{"compound": "CaMg4Pd2", "space_group": "P4_2/mnm", "system": "Cd incorporated on the Mg sublattice, 1/16 substitution", "method": "SG4", "DOS within ~0.4 eV of EF [states/eV per atom]": 0.427}
{"compound": "CuAl2-type FeGe2", "system": "Zn incorporated on the Ge sublattice, 1/16 substitution", "method": "DFT (LDA)", "DOS within ~0.4 eV of EF [states/eV per atom]": 0.572, "spin polarization ratio near the Fermi energy [%]": -27.26, "net magnetic moment of the simulation cell (spin only) [μB]": 9.162, "maximum local spin moment [μB]": 1.250}